Simulation summary

| compound | method | electron effective mass [electron masses] |
|---|---|---|
| vacancy-ordered double perovskite rubidium hexabromotellurate(IV) | GGA-PBEsol | 0.36 |